[r2SCAN meta-GGA] Sc2B2O4SeS in Cm: CBM effective mass = 1.55 m_e
[r2SCAN meta-GGA] KAg2InCl6 in R-3: CBM effective mass = 0.60 m_e